[hybrid DFT (HSE06)] CaIn₂ (P6₃/mmc), relaxed using the r2SCAN functional: ρ₀λ product along a (constant mean free path approximation) = 59.0 ×10⁻¹⁶ Ω m², ρ₀λ product along c (constant mean free path approximation) = 128 ×10⁻¹⁶ Ω m², resistivity-mean free path product ρλ in the constant-λ approximation (from the orientationally averaged conductivity) = 72.0 ×10⁻¹⁶ Ω m²
[RPBE] LiCu₂Ge (Fm3̄m) (remark: not checked against measurements): ρ₀λ product (constant mean free path approximation) = 9.86 ×10⁻¹⁶ Ω m²
[LAK] Ti₂AlN MAX phase (remark: not checked against measurements): ρ₀λ product along a (constant mean free path approximation) = 13.2 ×10⁻¹⁶ Ω m², ρ₀λ product along c (constant mean free path approximation) = 14.5 ×10⁻¹⁶ Ω m², (ρ₀λ)_avg, average over transport directions, constant mean free path = 13.6 ×10⁻¹⁶ Ω m²
[LAK] delta-tantalum nitride (Fm3̄m) (remark: not checked against measurements; the lattice has imaginary phonons at 295 K in one or more functionals): ρ₀λ product (constant mean free path approximation) = 4.65 ×10⁻¹⁶ Ω m²
[hybrid DFT (HSE06)] Mg₃Pt (P6₃/mmc), relaxed using the r2SCAN functional: ρ₀λ product along a (constant mean free path approximation) = 11.1 ×10⁻¹⁶ Ω m², ρ₀λ product along c (constant mean free path approximation) = 10.4 ×10⁻¹⁶ Ω m², resistivity-mean free path product ρλ in the constant-λ approximation (from the orientationally averaged conductivity) = 10.9 ×10⁻¹⁶ Ω m²
[LAK] AuTe2I (Pmma), r2SCAN structure, axes b < c < a (remark: without dispersion, so weakly bound layers or chains may lie too far apart; its Fermi surface is small, so slight doping could change this greatly): ρ₀λ product along a (constant mean free path approximation) = 742 ×10⁻¹⁶ Ω m², ρλ along the b axis at constant λ = 180 ×10⁻¹⁶ Ω m², ρ₀λ product along c (constant mean free path approximation) = 327 ×10⁻¹⁶ Ω m², resistivity-mean free path product ρλ in the constant-λ approximation (from the orientationally averaged conductivity) = 301 ×10⁻¹⁶ Ω m²
[LAK] Bi₂Ta₃S₆ (P6₃/mcm), relaxed using the r2SCAN functional: ρ₀λ product along a (constant mean free path approximation) = 30.5 ×10⁻¹⁶ Ω m², ρ₀λ product along c (constant mean free path approximation) = 49.4 ×10⁻¹⁶ Ω m², resistivity-mean free path product ρλ in the constant-λ approximation (from the orientationally averaged conductivity) = 35.0 ×10⁻¹⁶ Ω m²
[hybrid DFT (HSE06)] TaRuB (Pmma), r²SCAN geometry, b < c < a setting: ρ₀λ product along a (constant mean free path approximation) = 28.0 ×10⁻¹⁶ Ω m², ρλ along the b axis at constant λ = 7.12 ×10⁻¹⁶ Ω m², ρ₀λ product along c (constant mean free path approximation) = 82.3 ×10⁻¹⁶ Ω m², resistivity-mean free path product ρλ in the constant-λ approximation (from the orientationally averaged conductivity) = 15.9 ×10⁻¹⁶ Ω m²
[hybrid DFT (HSE06)] LaIrIn₂ (Cmcm), r2SCAN-relaxed structure, a < c < b: ρ₀λ product along a (constant mean free path approximation) = 19.9 ×10⁻¹⁶ Ω m², ρλ along the b axis at constant λ = 21.8 ×10⁻¹⁶ Ω m², ρ₀λ product along c (constant mean free path approximation) = 16.3 ×10⁻¹⁶ Ω m², resistivity-mean free path product ρλ in the constant-λ approximation (from the orientationally averaged conductivity) = 19.1 ×10⁻¹⁶ Ω m²
[hybrid DFT (HSE06)] CaPtGe (Pnma), r2SCAN-optimized geometry with lattice parameters b < a < c: ρ₀λ product along a (constant mean free path approximation) = 25.3 ×10⁻¹⁶ Ω m², ρλ along the b axis at constant λ = 13.9 ×10⁻¹⁶ Ω m², ρ₀λ product along c (constant mean free path approximation) = 17.0 ×10⁻¹⁶ Ω m², resistivity-mean free path product ρλ in the constant-λ approximation (from the orientationally averaged conductivity) = 17.6 ×10⁻¹⁶ Ω m²
[DFT (r2SCAN)] LuRu2Si2 (I4/mmm), r2SCAN structure: ρ₀λ product along a (constant mean free path approximation) = 15.5 ×10⁻¹⁶ Ω m², ρ₀λ product along c (constant mean free path approximation) = 10.0 ×10⁻¹⁶ Ω m², resistivity-mean free path product ρλ in the constant-λ approximation (from the orientationally averaged conductivity) = 13.1 ×10⁻¹⁶ Ω m²
[hybrid DFT (HSE06)] LaPtIn (P-62m), r2SCAN structure: ρ₀λ product along a (constant mean free path approximation) = 25.3 ×10⁻¹⁶ Ω m², ρ₀λ product along c (constant mean free path approximation) = 11.9 ×10⁻¹⁶ Ω m², resistivity-mean free path product ρλ in the constant-λ approximation (from the orientationally averaged conductivity) = 18.4 ×10⁻¹⁶ Ω m²